Simulation summary

At the AM05 level, KCa2BiO5 (space group Immm) shows an electron effective mass of 0.57 m_0.